Simulation summary

BaRu2O6 (Pbam), (010) slab, slab thickness = 10.1 Å by PBEsol+DMFT → largest long-lived d-shell local moment in the paramagnetic state 0.998 μ_B, max. instantaneous d moment 1.888 μ_B, QP mass enhancement 1.952
Ti2TaMoCo8 (Pmm2), point defect Mg_Ti (next to 12 Co, 2 Ta and 2 Ti), 1 out of 4 by PBEsol+DMFT → largest long-lived d-shell local moment in the paramagnetic state 0.413 μ_B, max. instantaneous d moment 1.824 μ_B
Mn4AuSiC2 (P-6m2) by PBEsol+DMFT → largest long-lived d-shell local moment in the paramagnetic state 2.351 μ_B, max. instantaneous d moment 2.839 μ_B
Hf2VPt (P4/mmm) by PBEsol+DMFT → largest long-lived d-shell local moment in the paramagnetic state 1.010 μ_B, max. instantaneous d moment 2.106 μ_B, QP mass enhancement 1.722